Simulation summary

compound & space group & system & functional & remark & result \\
\hline
the reaction CH2C(CH2)N* → CH2C(CH)N* + H* on Ni/Si-terminated NiSi(010) (axes b < a < c) & - & - & RPBE//rev-vdW-DF2 & not checked against measurements & reaction energy with each species adsorbed separately 0.66 eV \\
an O vacancy with added 2 H near the interface of SiO2 on the polar faces of GaN & - & 0.7 Å into the amorphous SiO2 from interface 1, the Ga face, (0001), of GaN against SiO2 & r²SCAN & one site in one model; this method missed its lab check & O–H interatomic distance, q = +2 0.977 Å; harmonic O-H stretch wavenumber, charge state +2 3514 cm⁻¹; anharmonic ν(O-H), q = +2 3289 cm⁻¹; harmonic O-D bond-stretching wavenumber, charge state q = +2 2558 cm⁻¹; ν$_{anh}$(O-D), charge +2 2439 cm⁻¹ \\
monoclinic hafnia & - & Ba$_{\mathrm{Hf}}$-C$_{\mathrm{O}}$ associate, charge +1, spin 1/2, on the O site with 3 Hf at a mean 2.08 Å, about C1 symmetry, nucleus: O with 4 Hf at 2.09 to 2.25 Å, 2.62 Å from the atom with the most spin & r2SCAN on HSE06 geometries & this charge is never the stable one & C$_Q$(¹⁷O) -1.08 MHz; net unpaired spin inside the atomic Voronoi polyhedron 0.022 electrons \\
4H-silicon carbide & - & Be$_{\mathrm{Si}}$-F$_{\mathrm{i}}$ associate, 4H polytype, charge 0, Cs symmetry, atom: the defect's F, with 1 C and 1 Be as neighbours & r²SCAN & - & angle at the fluorine atom between its bonds to C and Be 129 deg \\
amorphous oxide with a metal composition of In:Ga:Zn = 4:1:1 & - & O atom (bonded to 3 In and 1 Zn; 3.20 Å from the defect) at interstitial H (charge -1; as H on metal; nearest metals Zn at 1.7 Å, In at 1.9 Å, In at 3.1 Å, Zn at 3.2 Å and In at 3.2 Å) & LAK on r2SCAN geometries & such values missed their lab check; a learned potential made the glass; usually not the lowest form at this charge & nuclear quadrupole coupling constant C_Q of ¹⁷O 2.14 MHz \\
a-HfO$_2$-coated MoS$_2$ monolayer & - & Hf atom (bonded to 5 O at 1.95 to 2.31 Å and 1 S at 2.52 Å; 2.3 Å from the defect's centre; 2.2 Å into the amorphous HfO2 from the interface) at an O vacancy (charge 0; 1.1 Å into the amorphous HfO2 from the interface) in a stack & r2SCAN ΔSCF on HSE06+D3(BJ) geometries & atoms' shifts narrowly missed their lab check; one small model of the interface; includes a wider rearrangement of the stack; atoms move off their sites; the frozen core made Hf's shifts 21% too large in test molecules & ΔE$_B$(Hf 4f) relative to the same atom in the defect-free system 0.10 eV \\
the gas-phase silylation InF3 + SiH2Cl2 → In(SiHCl2)F2 + HF & - & - & PBE0-D3(BJ)//ωB97X-D3(BJ) & not checked against measurements & ΔH$_{rxn}$ at 298 K -16.5 kJ mol⁻¹ \\
amorphous oxide with a metal composition of In:Ga:Zn = 2:3:1 & - & O atom (bonded to 2 In and 1 Ga; 2.93 Å from the defect) at an O vacancy holding two H (charge 0; as two H on metals; the missing O was bonded to 1 In and 2 Ga; nearest metals Ga at 2.0 Å, In at 2.1 Å, Ga at 2.5 Å, In at 3.0 Å and Ga at 3.4 Å) & HSE06 on r2SCAN geometries & such values missed their lab check; a learned potential made the glass & nuclear quadrupole coupling constant C_Q of ¹⁷O 5.15 MHz \\
acid-assisted hydrolytic rupture of the Si–Cl bond in Si(SiH$_3$)$_3$–Cl (a cluster mimicking halogen-etched silicon) by the H$_3$O⁺ ion in aqueous media & - & reactants plus 6 explicit H2O, etchant conc. 1 M, direct non-adduct route & PBE0-D3(BJ)/SMD//B3LYP-D4 & this method missed its lab check; the change with temperature is unreliable; probably too high, as the hydronium must stay beside the bond & log10 of the per-bond transition state theory rate in s⁻¹ at 80 °C in 1 M etchant 4.0; log10 of the per-bond transition state theory rate in s⁻¹ at 160 °C in 1 M etchant 3.8 \\
ordered Mg$_{0.5}$Zn$_{0.5}$Se & No. 115 & La$_{\mathrm{Zn}}$, ordered structure, atoms exchanged with the bulk elements & rev-vdW-DF2 with HSE06 band edges & not converged with the cell's size; not checked against measurements & defect formation enthalpy with the Fermi energy at midgap -1.62 eV; thermodynamically stable charge state at E$_F$ = E$_{VBM}$ + E$_g$/2 1 e \\
V_O in a-In$_2$O$_3$ & - & structure 4, 180 atoms per cell, E$_F$ = E$_C$, μ = ½E(O$_2$) & HSE06 (relaxed in HSE06) & a learned potential made the glass; not checked against measurements & formation energy at the most stable site in charge state +2 0.90 eV \\
amorphous SiO$_2$ with 4.1 OH/nm² & - & band of the Si-O stretch of OH bonded to Si (mixed with the motion of the slab's own bonds; 4 modes per cell) at the reacting site before the step O-H* + SiH3(NiPr2) → O-SiH3* + HNiPr2, computational cell 1.5 nm² in area & rev-vdW-DF2 & such values missed their lab check in r2SCAN+rVV10; one small patch, and a learned potential made the glass & harmonic freq. (intensity-weighted avg.) 945 cm⁻¹ \\
diffusion of the pair of substitutional S and a vacancy on Si sites along the coincidence interface of tetragonal WSi2(110) with Ta-terminated WC-type TaN(0001) & - & 4:9 heterointerface supercell, azimuthal angle 0.2°, misfit strain of 3.1% and 2.3% accommodated in TaN & RPBE & the same calculation in r2SCAN missed its lab check; an idealized interface & migration energy along [$\bar{1}$11] 2.46 eV; in-plane diffusion barrier normal to [$\bar{1}$11] 2.46 eV; lowest-direction migration energy relative to bulk 1.30 eV; migration barrier in the easiest direction minus the bulk's, plus the segregation energy -0.63 eV \\
cristobalite-like germanium diselenide & No. 122 & Au$_{\mathrm{Ge}}$ & HSE & spin-orbit coupling matters here, and is left out; less sure for a partly filled d or f shell; a charge may not be stable; the host's gap may be too narrow & trap level E$_t$ − E$_v$ (2-/3-) 2.31 eV; trap depth E$_c$ − E$_t$ (2-/3-) 0.13 eV \\
bulk CaF2 & Fm-3m & etch reaction CaF2(s) + 2 HI(g) → CaI2(g) + 2 HF(g) & r2SCAN+rVV10 & - & net reaction energy per atom removed 4.02 eV \\
Si(111), with one OH on each top Si atom & - & band of the Si-O stretch of OH bonded to Si (5 modes per cell) at the reacting site before the step O-H* + MoO2Cl2 → O-MoO2Cl* + HCl, 1.2 nm² cell & rev-vdW-DF2 & an idealized termination & mean internuclear distance r of the bonds taking part in the stretch 1.688 Å \\